DFT results

At the LDA level, polar orthorhombic (Pca21) HfO2 with Sc on 3.12% of the cation sites and P on 3.12% of the cation sites (stress-free, one quasi-random Hf30ScPO64 cell, uniform polarization reversal with the polar and spacer layers swapping roles) (remark: not checked against measurements; another path to the same state is lower) shows an energy barrier to polarisation reversal, ΔEb of 106.2 meV per formula unit.
According to r2SCAN+rVV10, the polar Pca2₁ phase of HfO2 with 12.5 cat.% Ce ((001) film, +2% biaxial strain, Hf28Ce4O64 SQS cell, homogeneous polarization switching with polar and spacer layers interchanged) (remark: not checked against measurements; the path passes a structure below both polar states) has an energy barrier to polarisation reversal, ΔEb of 18.9 meV per formula unit.
At the LDA level, Hf0.5Zr0.5O2 in space group Pca2₁ (No. 29) ((101) film, in-plane biaxial strain 0%, a single quasi-random Hf16Zr16O64 configuration, best (lowest) unconstrained path found for reversing P in 32 f.u.) (remark: not checked against measurements) shows an energy barrier to polarisation reversal, ΔEb of 56.3 meV per formula unit.
According to HSE06 on r2SCAN+rVV10 geometries, the polar Pca2₁ phase of ZrO2 with 6.25 cat.% Sn ((111)-oriented film at 0% epitaxial strain, biaxial, one Zr30Sn2O64 special quasirandom structure, uniform switching through the t-phase) (remark: not checked against measurements) has an energy barrier to polarisation reversal, ΔEb of 37.6 meV per formula unit.
According to PBEsol, wz-AlN:Zn,Hf with 16.7% Zn and 16.7% Hf as percentages of all cation sites ((0001) film, in-plane biaxial strain +3%, a single quasi-random Al32Zn8Hf8N48 configuration, best (lowest) unconstrained path found for reversing P in 48 f.u.) (remark: not checked against measurements) has an energy barrier to polarisation reversal, ΔEb of 54.6 meV per formula unit.
According to HSE06 on r2SCAN+rVV10 geometries, Ba-doped polar orthorhombic Hf0.5Zr0.5O2 (Pca2₁) with Ba on 3.12% of cation sites and charge-compensating vacancies on 1.56% of O sites ((001) film, -3% biaxial strain, Zr16Hf15BaO63 SQS cell, homogeneous polarization switching with polar and spacer layers interchanged) (remark: not checked against measurements) has an energy barrier to polarisation reversal, ΔEb of 77.1 meV per formula unit.
At the PBEsol level, Ga-doped polar orthorhombic Hf0.75Zr0.25O2 (Pca2₁) with Ga on 6.25% of cation sites and charge-compensating vacancies on 1.56% of O sites (unstressed, one Hf23Zr7Ga2O63 SQS, +P to −P along the lowest unconstrained path located, 32 f.u. switched) (remark: not checked against measurements; the saddle is unconfirmed) shows an energy barrier to polarisation reversal, ΔEb of 29.3 meV per formula unit.
At the HSE06 on r2SCAN+rVV10 geometries level, polar orthorhombic (Pca21) ZrO2 with Ge on 3.12% of the cation sites and Ti on 3.12% of the cation sites (zero stress, single Zr30GeTiO64 SQS cell, homogeneous polarization switching with polar and spacer layers interchanged) (remark: not checked against measurements) shows an energy barrier to polarisation reversal, ΔEb of 23.4 meV per formula unit.
According to HSE06 on r2SCAN+rVV10 geometries, the polar Pca2₁ phase of ZrO2 with 12.5 cat.% Ce (0% biaxially strained (001) film, disorder represented by a single Zr28Ce4O64 SQS, concerted polarization flip via Pbcm as the oxygens pass between cations from one side of their plane to the other) (remark: not checked against measurements) has an energy barrier to polarisation reversal, ΔEb of 166.0 meV per formula unit.
At the r2SCAN+rVV10 level, wz-Al0.75Sc0.25N:Ca,Ti with 8.33% Ca and 8.33% Ti as percentages of all cation sites (0 GPa, one Al28Sc12Ti4Ca4N48 quasirandom supercell, spatially uniform +P to −P switching through P6_3/mmc) (remark: not checked against measurements) shows an energy barrier to polarisation reversal, ΔEb of 86.5 meV per formula unit, an energy difference between the reversed and initial states at fixed dopant positions of 19.1 meV per formula unit and a ½ΔP on switching, c-axis component of 106.5 μC/cm2.
According to r2SCAN+rVV10, La-doped polar orthorhombic HfO2 (Pca2₁) with La on 6.25% of cation sites and charge-compensating vacancies on 1.56% of O sites ((111)-oriented film at 0% epitaxial strain, biaxial, one Hf30La2O63 special quasirandom structure, uniform switching through the t-phase) (remark: not checked against measurements; the tetragonal structure is distorted) has an energy barrier to polarisation reversal, ΔEb of 73.2 meV per formula unit, an energy difference between the reversed and initial states at fixed dopant positions of 48.4 meV per formula unit, a ½ΔP on switching, c-axis component of 47.8 μC/cm2 and a projection of the spontaneous electric polarisation onto the film normal of 27.8 μC/cm2.
According to PBEsol, polar orthorhombic (Pca21) HfO2 with Y on 6.25% of the cation sites and V on 6.25% of the cation sites (cell relaxed to zero stress, single Hf28Y2V2O64 SQS, all units switched together via the tetragonal structure) (remark: not checked against measurements; the tetragonal structure is distorted) has an energy barrier to polarisation reversal, ΔEb of 26.0 meV per formula unit, an energy difference between the reversed and initial states at fixed dopant positions of -3.6 meV per formula unit and a ½ΔP on switching, c-axis component of 45.1 μC/cm2.
At the r²SCAN level, wurtzite Al0.75Sc0.25N carrying Ca on the cation sublattice at 2.08% site occupancy and O on the anion sublattice at 2.08% site occupancy (unstressed, one Al35Sc12CaN47O SQS, +P to −P along the lowest unconstrained path located, 48 f.u. switched) (remark: not checked against measurements) shows an energy barrier to polarisation reversal, ΔEb of 75.5 meV per formula unit.
According to PBEsol, polar orthorhombic (Pca21) Hf0.5Zr0.5O2 with Si on 3.12% of the cation sites and Ce on 3.12% of the cation sites (0 GPa, one Hf15Zr15SiCeO64 quasirandom supercell, spatially uniform +P to −P switching, cross-plane oxygen motion through Pbcm) (remark: not checked against measurements) has an energy barrier to polarisation reversal, ΔEb of 157.9 meV per formula unit, an energy difference between the reversed and initial states at fixed dopant positions of 3.5 meV per formula unit and a ½ΔP on switching, c-axis component of 72.1 μC/cm2.
According to LDA, wz-AlN:Sr,Hf with 4.17% Sr and 4.17% Hf as percentages of all cation sites (unstressed, one Al44Sr2Hf2N48 SQS, +P to −P along the lowest unconstrained path located, 48 f.u. switched) (remark: not checked against measurements) has an energy barrier to polarisation reversal, ΔEb of 78.6 meV per formula unit.
According to r2SCAN+rVV10, polar orthorhombic (Pca21) Hf0.5Zr0.5O2 with Al on 6.25% of the cation sites and W on 3.12% of the cation sites (unstressed, one Zr15Hf14Al2WO64 SQS, +P to −P along the lowest unconstrained path located, 32 f.u. switched) (remark: not checked against measurements; may be too low; the saddle is unconfirmed) has an energy barrier to polarisation reversal, ΔEb of 15.8 meV per formula unit.